DFT results

Crystal; Space group; Theory; Result
Ba2Sr2La2Cu6O13; Fmm2; r2SCAN+U; "Sr quadrupolar coupling constant CQ (absolute value) 41.3 MHz; highest Sr NQR frequency 6.69 MHz; principal component of the electric field gradient at the lanthanum site -12.3 ×10²¹ V/m²; η of the EFG at La 0.11; La quadrupolar coupling constant CQ (absolute value) 61.2 MHz; highest La NQR frequency 13.1 MHz"
orthorhombic AgLaMg2; Cmcm; DFT (r2SCAN); "Mg quadrupolar coupling constant CQ (absolute value) 2.54 MHz; highest Mg NQR frequency 0.711 MHz; principal component of the electric field gradient at the silver site 12.2 ×10²¹ V/m²; η of the EFG at Ag 0.02"
monoclinic Cl9Cs3CuMn2; C2/m; r2SCAN+U+rVV10; "Mn quadrupolar coupling constant CQ (absolute value) 15.9 MHz; highest Mn NQR frequency 4.78 MHz"
monoclinic C12H8N4NiO2; P21/c; r2SCAN+rVV10; "O quadrupolar coupling constant CQ (absolute value) 6.99 MHz; highest O NQR frequency 1.91 MHz"
orthorhombic B2HoRu; Pnma; DFT (r2SCAN); "B quadrupolar coupling constant CQ (absolute value) 0.301 MHz; highest B NQR frequency 0.166 MHz"
hexagonal As2Ga2Sr; P63/mmc; DFT (r2SCAN); "Ga quadrupolar coupling constant CQ (absolute value) 26.8 MHz; highest Ga NQR frequency 13.4 MHz; principal component of the electric field gradient at the arsenic site -8.93 ×10²¹ V/m²; η of the EFG at As 0.00; As quadrupolar coupling constant CQ (absolute value) 67.2 MHz; highest As NQR frequency 33.6 MHz"
ScInO2Cl2; Pmm2; r2SCAN+rVV10; "In quadrupolar coupling constant CQ (absolute value) 115 MHz; highest In NQR frequency 18.6 MHz"
triclinic C12H21N2NaS; P-1; r2SCAN+rVV10; "S quadrupolar coupling constant CQ (absolute value) 35.5 MHz; highest S NQR frequency 18.0 MHz"
tetragonal Ca2Ga4Ir3Zn; P-4m2; DFT (r2SCAN); "Zn quadrupolar coupling constant CQ (absolute value) 14.4 MHz; highest Zn NQR frequency 4.32 MHz"
orthorhombic GeNa2OS2; Cmc21; DFT (r2SCAN); "Ge quadrupolar coupling constant CQ (absolute value) 45.5 MHz; highest Ge NQR frequency 7.49 MHz; principal component of the electric field gradient at the oxygen site 11.4 ×10²¹ V/m²; η of the EFG at O 0.80; O quadrupolar coupling constant CQ (absolute value) 7.09 MHz; highest O NQR frequency 1.94 MHz"
orthorhombic InPt2Sc; Cmcm; DFT (r2SCAN); "In quadrupolar coupling constant CQ (absolute value) 165 MHz; highest In NQR frequency 25.4 MHz"
Sr2Ga2Al3; C2/m; DFT (r2SCAN); "Ga quadrupolar coupling constant CQ (absolute value) 34.1 MHz; highest Ga NQR frequency 17.1 MHz"
orthorhombic LaScTe3; Pnma; r2SCAN+rVV10; "Sc quadrupolar coupling constant CQ (absolute value) 7.51 MHz; highest Sc NQR frequency 1.60 MHz"
trigonal Ag2BaLaSb2; P-3m1; r2SCAN+rVV10; "Sb quadrupolar coupling constant CQ (absolute value) 156 MHz; highest Sb NQR frequency 46.7 MHz"
HfTi2NiPd3As4; Pm; DFT (r2SCAN); "Ni quadrupolar coupling constant CQ (absolute value) 12.5 MHz; highest Ni NQR frequency 6.24 MHz"
orthorhombic AlMgS4Sc; Imma; DFT (r2SCAN); "Sc quadrupolar coupling constant CQ (absolute value) 7.87 MHz; highest Sc NQR frequency 1.63 MHz; principal component of the electric field gradient at the aluminum site -0.69 ×10²¹ V/m²; η of the EFG at Al 0.86; Al quadrupolar coupling constant CQ (absolute value) 2.45 MHz; highest Al NQR frequency 0.665 MHz"